Calculated properties

With PBEsol, we obtain for Si: the Si(001) surface with 2 O and 4 H added, and 2 Si removed, structure 32ce5d an energy from the start of 0.51 eV.